N-vacancy defect near the interface between Si₃N₄ and Si(111), z = 3.2 Å into a-Si₃N₄ (z = 0 at interface 1), bonding neighbors: 3 Si by HSE (remark: one site in one model; this method missed its lab check) -> vertical charge transition level above the Si VBM (charge +1 → 0) 1.00 eV, Franck-Condon shift in the final state of the +1 → 0 charge transition 0.71 eV, vertical charge transition level above the Si VBM (charge 0 → +1) -0.28 eV, Franck-Condon shift in the final state of the 0 → +1 charge transition 0.58 eV, mass-weighted displacement ΔQ between charge states +1 and 0 2.1 amu^½ Å
HfO₂ (space group Pca2₁), complex formed by hafnium-site yttrium and hafnium-site silicon, global-minimum configuration found for each charge state by DD-r2SCAN (remark: the pair may not be bound; not checked against measurements) -> (-/3-) CTL above the VBM 5.77 eV, pressure derivative of the (-1/-3) level position above the valence-band maximum 23 meV/GPa, rate of change with pressure of EC − ET for the (-1/-3) level -11 meV/GPa
the reaction Si3H8* → SiH3SiH2* + SiH3* on Ni/Si-terminated NiSi(111) precovered with 1.9 (Cp) per nm², 1.54 nm² cell by harmonic transition-state theory on RPBE//rev-vdW-DF2 -> 300 °C reverse rate constant per site at unit coverages, log10(k/s⁻¹) -10.2, base-10 logarithm of the reaction probability per incident gas molecule at 300 °C, if not blocked by the layer -17.7
zinc-blende GaAs (space group F-43m), interstitial Ta, charge +2, spin 3/2, about Td symmetry, nucleus: Ga with 4 As at 2.44 to 2.48 Å, 4.72 Å from the atom with the most spin, mean of 12 alike by DD-PBE0 on HSE06 geometries -> Voronoi atomic spin population ρ 0.010 electrons
Si(100)-(2×1), with one NH2 and one H on each dimer, and every NH2 on the same side of the row, Cl atom (bonded to 3 F, and to N of the surface) of intact adsorbed ClF3, coverage 0.85 per nm² by HSE06 ΔSCF on r2SCAN+rVV10 geometries (remark: not checked against measurements; at best metastable, as a reacted form is lower; less sure, as electrons probably drifted into a level that the hole pulls down) -> Cl 2p3/2 BE shift from Cl with 3 bonded F neighbors in ClF₃ vapor -5.71 eV
Ta_Si defect 2.1 Å beneath the Sc-terminated (010) surface of ScSi, in the c < a < b setting, Ta leaves the lattice site during relaxation by r2SCAN+rVV10 on rescaled rev-vdW-DF2 geometries (remark: the same calculation in rev-vdW-DF2 missed its lab check on pure metals; a host atom moved far off its site; reference state: run without spin, though it may be magnetic) -> energy of segregation from the corresponding site 5.4 Å deep to this site (negative if favorable) -0.69 eV
H-covered Si(001)-2×1, reaction CH3(g) + H* → CH4(g) (abstraction by a radical) at a surface Ge atom next to Si, 2.36 nm² cell by HSE06-D3(BJ)//r2SCAN+rVV10 with a ωB97M-V cluster correction (remark: r2SCAN+rVV10 missed its lab check on barriers) -> transition-state energy above the adsorbed reactants 0.11 eV, saddle-point energy relative to the reactant asymptote -0.04 eV, Ea,rev (from adsorbed products) 1.69 eV, largest energy rise from any state to any later state along the reaction coordinate, including product desorption 0.15 eV
silicon dangling bond back-bonded to three carbon atoms near the interface of SiO₂ on the polar basal faces of 4H-SiC (model #3), 0.6 Å into the 4H-SiC from interface 1, the Si face, (0001), of 4H-SiC against SiO2, total charge 0, reaction: Si• + HCl → Si-Cl + H by HISS + transition-state theory with a kT/h prefactor (remark: one path at one site in one model; the released atom ends up bonded, not free; not checked against measurements) -> log₁₀ of the forward reaction rate (s⁻¹) including zero-point energy at 125 °C 4.9, log₁₀ of the forward reaction rate (s⁻¹) including zero-point energy at 400 °C 8.4, log10 of the ZPE-corrected reverse rate constant in s⁻¹ at 125 °C -28.0, log10 of the ZPE-corrected reverse rate constant in s⁻¹ at 400 °C -11.1
SiFI3 adsorbed on Si-terminated HfSi(210) (axes b < c < a) by RPBE//rev-vdW-DF2 (remark: the same calculation in rev-vdW-DF2 missed its lab check; an adsorbate has partly split; some starts fell apart, so it may be short-lived) -> binding energy to the surface (negative if bound) -1.34 eV, formation energy w.r.t. HF(g) + SiH₄(g) + HI(g) + H₂(g) -4.15 eV
amorphous phase of GeSe, reaction Ge-Ge + CH3OH → Ge-OCH3 + H-Ge of one molecule with one Ge-Ge bond, at one representative 2.72 Å bond, attacked Ge coordinated to 2 Se and 1 Ge, leaving Ge coordinated to 2 Se and 2 Ge at 114°, 115° and 127° to that bond by PBE0-D3(BJ) on r2SCAN+rVV10 geometries (remark: barely checked against measurements; a learned potential made the glass; probably about 0.2 eV too low, to judge by coupled cluster on molecules) -> activation energy Ea from the lowest-energy pre-reaction state at the bond 1.33 eV
amorphous In-Ga-Zn-O (In:Ga:Zn = 1:2:1), O atom (bonded to 1 In and 2 Ga; 3.05 Å from the defect) at an O vacancy (charge +2; the missing O was bonded to 2 In and 1 Ga; nearest metals Ga at 2.4 Å, In at 2.4 Å, In at 2.4 Å, Zn at 3.0 Å and In at 3.6 Å) by HSE06 on r2SCAN geometries (remark: such values missed their lab check; a learned potential made the glass) -> nuclear quadrupole coupling constant C_Q of ¹⁷O 6.17 MHz
the product complex of the gas-phase ligand exchange BH(CH3)2 + BH3 → BH2CH3 + BH2CH3, singlet by r2SCAN-D4//ωB97X-D3(BJ) (remark: not checked against measurements) -> enthalpy minus the summed enthalpies of the isolated reactants, all at 298 K -149.0 kJ/mol